First-principles data

Q: What does DD-PBE0 give for an interstitial O2 molecule in amorphous In-Zn oxide (In:Zn = 1:2) (at a site beside a void where it rests at charge 0 as a triplet O2 molecule, with O bonded to no metal, and O bonded to no metal) (remark: a learned potential made the glass; not checked against measurements, and a related check on crystals missed; one site in one model)?
A: The effective electron correlation energy (U) is -0.18 eV.

Q: What does r²SCAN on r²SCAN+rVV10 geometries give for a surface Ru atom (bonded to 9 Ru, and to N and Hf of the adsorbate; 0.1 Å above the adsorbate-free surface's top heavy atom; one of 2 alike) beside the adsorbed product of the step Hf(NMe2)4 → Hf(NMe2)3* + NMe2* on adsorbate-free Ru (0001) facet (coverage 0.99 per nm²) (remark: the product may have lower forms)?
A: The ground-state partial charge on Ru from Bader analysis is 0.00 e and the Bader atomic charge q(Ru) in the core-hole final state, hole charge counted is -0.26 e.